Calculated properties

crystal; space group; method; remark; ΔH_mix relative to AlP (F-43m) and GaP (F-43m) [meV per atom]
Ga3AlP4; P-43m; revPBE; doubtful: it includes the strain energy of another functional's geometry; 1.186
AlGaP2; P-4m2; revPBE; doubtful: it includes the strain energy of another functional's geometry; 1.524